First-principles data

Task: estimate the PET-OMat-S (machine-learned potential) result for Ge5Si4C (space group R3m).
Answer: GH 48.42 GPa, Young's modulus (Voigt–Reuss–Hill average) 120.3 GPa, stiffness matrix element C11 135.5 GPa, stiffness matrix element C12 48.93 GPa, stiffness matrix element C13 37.79 GPa and stiffness matrix element C33 182.8 GPa

Task: estimate the MEAM (force field) result for MnFe2Ni (space group P4mm).
Answer: GH 51.91 GPa, Young's modulus (Voigt–Reuss–Hill average) 141.0 GPa, stiffness matrix element C11 267.8 GPa, stiffness matrix element C12 87.61 GPa, stiffness matrix element C13 140.5 GPa and stiffness matrix element C33 213.1 GPa

Q: What does MACE-MPA-0 (machine-learned potential) give for C2 Mn4 Pt1 V1 (space group Immm) (remark: doubtful: it relaxed to a cell whose proportions differ from the given one's by over 8%)?
A: The GH is 91.03 GPa, the Young's modulus (Voigt–Reuss–Hill average) is 237.6 GPa, the highest Gamma-point phonon wavenumber of the calculated cell is 498.1 cm-1, the mixing energy relative to V5PtC2 and Mn5PtC2 in the Immm structure is 16.13 meV per atom, the VRH Poisson's ratio is 0.305 and the isotropic aggregate VP is 5.782 km s⁻¹.

Task: estimate the MACE-MPA-0 (machine-learned potential) result for Cu3 O6 Sr2 Y1 (space group P4/mmm).
Answer: GH 28.97 GPa, Young's modulus (Voigt–Reuss–Hill average) 78.95 GPa, stiffness matrix element C11 196.1 GPa, stiffness matrix element C12 83.05 GPa, stiffness matrix element C13 44.13 GPa and stiffness matrix element C33 147.4 GPa